Computed values

When AlClF2 adsorbed on Al/Rh-terminated RhAl(110) is calculated with r2SCAN+rVV10//rev-vdW-DF2 (remark: the same calculation in rev-vdW-DF2 missed its lab check; some starts fell apart, so it may be short-lived), the E<sub>ad</sub> (negative = bound) is -2.29 eV and the formation energy referenced to solid Al and gas-phase HCl, HF and H<sub>2</sub> is -5.87 eV. We ran PBEsol + Boltzmann transport on Ta-adsorbed hcp Ru(11-20) surface with one Ta adatom per surface cell (periodic surface cell of 80 Å²) (remark: the same calculation in r2SCAN missed its lab check) and found that its 1 − p, with p the Fuchs specularity parameter (0 for specular reflection) is 0.758, its resistivity size-effect coefficient per surface, Δρ × t, thick-film limit, average over current directions is 5.86 μΩ cm nm, its (ρ<sub>film</sub> − ρ<sub>0</sub>)·t/2 for a thick film with two identical surfaces, j ∥ [0001] is 3.22 μΩ cm nm, its (ρ<sub>film</sub> − ρ<sub>0</sub>)·t/2 for a thick film with two identical surfaces, j ∥ [1-100] is 8.51 μΩ cm nm, its non-specular (diffuse) scattering cross section per defect is 11.2 Å² and its resistivity-thickness product increment from surface defects, per unit areal density (1 nm⁻²), referenced to the clean surface is 0.87 μΩ cm nm. We ran r²SCAN on an O atom (bonded to 2 In and 1 Ga; 2.98 Å from the defect) at interstitial H (charge -1; as H on metal; nearest metals Zn at 1.6 Å, In at 1.8 Å, Zn at 3.0 Å, Ga at 3.2 Å and In at 3.3 Å) in a-InGaZnO<sub>4</sub> obtained at a quenching rate of 270 K ps⁻¹ (remark: not checked against measurements; a learned potential made the glass; usually not the lowest form at this charge; includes a lasting rearrangement of the glass; without the cell's charged background, about 0.2 eV higher per unit of positive charge; with the core hole its sign may differ) and found that its initial-state O 1s core-level shift (CLS) from the mean O binding energy in the defect-free film is -0.14 eV and its initial-state ΔBE(O 1s) vs. the same atom without the defect is 0.28 eV. When a surface Mo atom (bonded to 10 Mo, and to Mg of the adsorbate; 0.1 Å below the adsorbate-free surface's top heavy atom; one of 2 alike) beside intact adsorbed MgCp2 on bare Mo(110) surface (0.89 nm⁻² coverage) is calculated with r2SCAN+rVV10 (remark: partly dissociated, with a bond stretched by over 18%), the shortest Mo–Mo bond length is 2.59 angstrom, the maximum bond distance r<sub>max</sub>(Mo–Mo) is 3.23 angstrom and the Mo(surface)-Mg(adsorbate) bond distance is 2.80 angstrom. We ran HSE06 on β-PdCu (relaxed using the r2SCAN functional) and found that its average Fermi velocity is 11.2 ×10⁵ m/s. When SiH<sub>2</sub>Br<sub>2</sub>* → SiH<sub>2</sub>Br* + Br* on the Si-terminated tetragonal MoSi<sub>2</sub>(112) surface is calculated with harmonic transition-state theory on rev-vdW-DF2 (remark: this method missed its lab check on barriers), the lg(k<sub>fwd</sub>/s⁻¹) at 200 °C is 9.9, the lg(k<sub>fwd</sub>/s⁻¹) at 300 °C is 10.3, the lg(k<sub>fwd</sub>/s⁻¹) at 400 °C is 10.6, the log10 of the reverse rate coefficient in s⁻¹ per surface site at 300 °C, for unit coverages of the reacting species is -1.0 and the log10 of the reactive sticking coefficient at 300 °C is -2.3. When Cd on Si's site in β-Si3N4 [P63/m] (charge -2, atom: Si with 4 N at 1.63 to 1.76 Å, 3.0 Å from the defect) is calculated with PBEsol ΔSCF on r2SCAN geometries (remark: such values missed their lab check; the frozen core may make Si's shifts 10 to 20% too large), the Si 2p core-level shift relative to the perfect crystal is -1.45 eV. We ran PBEsol + dilute-defect thermodynamics on the Al<sub>Os</sub> defect in OsAl [Pm-3m] (remark: not checked against measurements) and found that its effective E<sub>f</sub> of the defect in stoichiometric material at low T is 1.07 eV. We ran r2SCAN+rVV10 on Ti(NMe2)4 adsorbed on bare RuAl(110) (adsorbed without dissociation, 1.00/nm²) and found that its shortest interfacial Ti-Al bond, adsorbate Ti to substrate Al is 3.01 angstrom, its shortest interfacial N-Ru bond, adsorbate N to substrate Ru is 2.18 angstrom, its shortest interfacial H-Ru bond, adsorbate H to substrate Ru is 1.98 angstrom, its largest Ti-N bond length change upon adsorption is 0.152 angstrom, its largest C-H bond length change upon adsorption is 0.043 angstrom and its largest C-N bond length change upon adsorption is 0.027 angstrom. We ran r2SCAN+rVV10 on tetragonal (P42/nmc) HfO2 with Fe on 12.5% of the cation sites and compensating vacancies on 3.12% of the O sites (stress-free, one quasi-random Hf28Fe4O62 cell) (remark: not checked against measurements; the tetragonal cell is distorted, and is tetragonal only on average) and found that its Hill-averaged bulk modulus is 219 GPa and its G<sub>H</sub> is 87 GPa. When the gas-phase dissociation InMe(dmae)⁺ → InMe + dmae⁺ (rearranged) (dmae: 2-dimethylaminoethoxo) is calculated with ωB97M-V//ωB97X-D3(BJ) (remark: not checked against measurements), the dissociation energy at 0 K is 1.76 eV. When rutile TiO2 ((110) film strained 50% of the way to the lattice of SnO2, space group Ima2, the ideal rutile cell's axes a ≤ b, single domain at 0 K and fixed strain) is calculated with PBEsol (remark: the same calculation in r2SCAN+rVV10 missed its lab check; the cell is polar, so this may be a frozen ferroelectric's response; its symmetry isn't settled; undoped rutile TiO2 comes out much too soft), the lowest principal static dielectric constant is 58.4, the middle principal value of the diagonalised static permittivity tensor is 133 and the largest principal static dielectric constant is 213.